With DFT-r2SCAN, we obtain for Mo on Ga's site in alpha-Ga2O3 (space group R-3c) (charge +3) a displacement of Mo from the lattice site of 0.05 Å.

With DFT-r2SCAN, we obtain for a Mo atom occupying a Ga lattice site in ZB gallium arsenide (defect charge of -1) a displacement of Mo from the lattice site of 0.00 Å.